An In atom (bonded to 5 O and 1 H; to 6 O without the defect; 2.02 Å from the defect) at an O vacancy holding one H (charge +1; as H on metal; the missing O was bonded to 3 In and 1 Ga; nearest metals In at 2.1 Å, In at 2.4 Å, In at 2.5 Å, Ga at 3.2 Å and Ga at 3.4 Å) in amorphous In-Ga oxide (In:Ga = 3:1) was studied in r2SCAN (remark: not checked against measurements; a learned potential made the glass; includes a lasting rearrangement of the glass; without the cell's charged background, about 0.2 eV higher per unit of positive charge; with the core hole its sign may differ), where its ΔE_B(In 1s, initial state) with respect to the pristine-film In average equals 0.66 eV and its In 1s binding energy shift without final-state effects, relative to the same atom in the absence of the defect equals 0.38 eV. the gas-phase reaction CH3F → CH2F + H was studied in a collision-limit estimate on ωB97M(2)//PBE0-D3(BJ) with Lindemann falloff (remark: not checked against measurements), where its upper-limit log10 k (k in s⁻¹) at 300 °C with 100 Pa of N2 as bath gas equals -25.2. Within DD-r2SCAN, zirconium-site ruthenium (Ru(Zr)) in monoclinic zirconium oxide (overall spin moment 2 μB when the defect charge is +2, 3 μB when it is +1) (remark: the spin is unsure; a lower electronic state was found; such values missed their lab check) is found to have a vertical optical emission energy, conduction band to defect, charge +2 before capture of 3.76 eV. Within RPBE//rev-vdW-DF2, the reaction Ru(CO)2* → Ru(CO)* + CO* on Ru/Si-terminated CsCl-type RuSi(110) (remark: this method puts whole depositions too far uphill) is found to have a surface reaction energy ΔE, each adsorbate in its own cell of 0.29 eV. The band of the bend of OH bonded to Si (the lower in wavenumber of 2 such; one mode per cell) at the reacting site before the step O-H* + Si(nPr)(OMe)3 → O-Si(nPr)(OMe)2* + MeOH on SiO2(101) (α-cristobalite, 4.9 single silanols/nm²) (A_cell = 1.6 nm²) was studied in r2SCAN+rVV10 (remark: such values missed their lab check in r2SCAN+rVV10), where its vibrational frequency in the harmonic approximation equals 905 cm⁻¹ and its harmonic wavenumber after deuteration (H → D) equals 660 cm⁻¹. the gas-phase reaction [Mg(SiMe3)2]2 → 2 Mg(SiMe3)2 was studied in PBE0-D3(BJ) (remark: not checked against measurements), where its enthalpy of dissociation at 298 K equals 91.8 kJ/mol and its reaction entropy at 298 K and 1 bar equals 184 J/(mol K). gaseous Ga(O2CH)⁺ (doublet, cation of: (formato)gallium) was studied in ωB97X-D3(BJ), where its zero-point vibrational energy equals 0.642 eV, its lowest harmonic frequency equals 347 cm⁻¹ and its highest harmonic vibrational frequency equals 3155 cm⁻¹. Y-for-Al substitution at the (21-30) 180° domain wall of wurtzite-structure AlN (kinked IDB*, kink spacing 2½ cells, migrating by kink motion, charge state 0, one defect per 82 Å² of wall) was studied in PBEsol on r2SCAN+rVV10 geometries (remark: not checked against measurements), where its domain-wall step barrier through the defect, easier direction equals 0.722 eV, its barrier to the wall stepping through the defect in the less favorable direction equals 0.752 eV, its overall migration barrier of the domain wall past the defect in the easier direction equals 1.086 eV, its overall energy barrier for the domain wall to pass the defect, harder direction equals 1.118 eV and its pristine-wall migration barrier for the same area of wall equals 0.940 eV. The etch step (*Ge)(*Si)SiCl2 → the surface without it + SiCl2(g) (SiCl2 leaving; once the site has reacted with 1 Cl2) on Si0.5Ge0.5(100)-(2×1), with one Cl on each dimer atom (1.22 nm² cell) was studied in r2SCAN+rVV10 (remark: this method missed its lab check on barriers; a lower path may exist; includes the strain of a crowded layer; no saddle was found; one random arrangement of the alloy), where its activation energy barrier equals 1.94 eV and its effective barrier including desorption, defined as the largest rise from any state to a later state equals 1.94 eV. O-deficient, Sb-doped monoclinic ZrO2 (P21/c), 6.25% of cation sites holding Sb and 1.56% of O sites empty for charge neutrality (zero external stress, random alloy modelled by one Zr30Sb2O63 SQS) was studied in LDA (remark: not checked against measurements), where its calculated band gap E_g (counting any defect levels) equals 1.90 eV. Within r2SCAN+rVV10//rev-vdW-DF2, the surface reaction SiI3(ads) → SiI2(ads) + I(ads) on C49-TiSi2(021) with Si termination (lattice parameters a < c < b) (remark: the same calculation in rev-vdW-DF2 missed its lab check; the surface itself rearranges; an adsorbate has partly split; DFT didn't follow the whole path; the saddle is mainly another motion than the bond's breaking) is found to have an activation energy (E_a) relative to the adsorbed reactant state of 0.04 eV. decomposition of adsorbed Al(CH3)Cl to adsorbed AlCl and adsorbed CH3 on the Mo(111) surface was studied in harmonic transition-state theory on rev-vdW-DF2 (remark: this method missed its lab check on barriers), where its log10 of the forward rate constant in s⁻¹ at 200 °C equals 9.1, its log10 of the forward rate constant in s⁻¹ at 300 °C equals 9.9, its log10 of the forward rate constant in s⁻¹ at 400 °C equals 10.5 and its log10 of the reverse rate coefficient in s⁻¹ per surface site at 300 °C, for unit coverages of the reacting species equals 9.3. polar orthorhombic (Pca21) HfO2 with Al on 6.25% of the cation sites and compensating vacancies on 1.56% of the O sites ((111) film, +1% biaxial strain, Hf30Al2O63 SQS cell, homogeneous polarization switching via Pbcm with O crossing the cation planes) was studied in r2SCAN+rVV10 (remark: not checked against measurements), where its switching barrier E_b equals 168.1 meV per formula unit, its ΔE between final and initial polarization states, E_final − E_initial, with dopants kept on their original sites equals 17.5 meV per formula unit, its spontaneous polarization P_s (half the switched charge along c) equals 74.1 μC/cm2 and its out-of-plane spontaneous polarisation equals 42.7 μC/cm2. Hf(NMe2)4 adsorbed on a free monolayer of MoS2 (associative (non-dissociative) adsorption at 0.72 nm⁻²) was studied in ωB97M-V//r2SCAN+rVV10 (remark: not checked against measurements), where its E_ads (negative for stable adsorption) equals -0.86 eV. Within PBE0-D3(BJ)//ωB97X-D3(BJ), the gas-phase dissociative ionization e⁻ + Ni(O2CH) → Ni + O2CH⁺ (rearranged) + 2 e⁻ (remark: not checked against measurements) is found to have a thermochemical threshold E_th(0 K) of 11.51 eV. Within scalar-relativistic MP2, a neutral N atom interacting with a neutral Hf atom in vacuum (zero of energy at infinitely separated atoms, lowest electronic state obtained) (remark: not checked against measurements) is found to have a pair potential V(r) at r = 0.2 Å of 8004.4 eV, a pair potential V(r) at r = 0.25 Å of 4869.5 eV, a pair potential V(r) at r = 0.3 Å of 3166.6 eV, a pair potential V(r) at r = 0.35 Å of 2125.9 eV, a pair potential V(r) at r = 0.4 Å of 1462.0 eV and a pair potential V(r) at r = 0.45 Å of 1033.0 eV.